Simulation summary

We ran derived from r2SCAN and from harmonic phonons (PBEsol) on Ni2 Zn1 Zr1 (Fm-3m) and found that its harmonic heat capacity at 298 K by PBEsol, per volume is 2.85 MJ/(m³·K).